Computed values

formula  symmetry  case  theory  result
Ti17Ta3PtAu11C16  P-3m1  -  r2SCAN meta-GGA  volumetric mass density 10.57 g/cm^3; energy above the lowest-energy combination of other phases 28 meV/atom; cohesive energy of the solid 6.36 eV per atom; electronic density of states at the Fermi level N(EF) 0.43 per eV per atom
Sc27GeN24  P4/mmm  -  r2SCAN meta-GGA  maximum on-site magnetic moment 0.03 Bohr magnetons; Js 0.01 T; magnitude of the spin polarisation P at the Fermi energy 37 %
TlBa2F7  P212121  -  r2SCAN meta-GGA  volumetric mass density 6.19 g/cm^3; energy above the lowest-energy combination of other phases -28 meV/atom; cohesive energy of the solid 4.60 eV per atom
TiFeIr2  Fm-3m  (111) surface  r2SCAN meta-GGA  electron work function 3.67 eV
TaCoAs  Pnma  -  r2SCAN meta-GGA  theoretical electronic band gap 0.00 eV
Ta2W5  C2/m  -  r2SCAN meta-GGA  theoretical electronic band gap 0.00 eV
Pd15Te4  P213  -  r2SCAN meta-GGA  volume 16.6 Å3/atom
Sr3MgOs2Si3  P4/nmm  -  DFT (PBEsol)  volume 23.1 Å3/atom